DFT results

r2SCAN gives an V atom occupying an Ni site in amorphous Ni50Ta50 (unweighted average over sites) (remark: this method missed its lab check; a learned potential made the glass; only 1 site gave a value; sites were chosen for an easy hop of the host's atom) an activation energy of the vacancy hop relative to Ni's own (barrier difference less binding) of 0.12 eV.